compound, space group, method, mixing energy relative to CdSnAs₂ and CdSnP₂ in the P4̄m2 structure [meV/atom]
Cd₂Sn₂AsP₃, Fmm2, r²SCAN, 2.528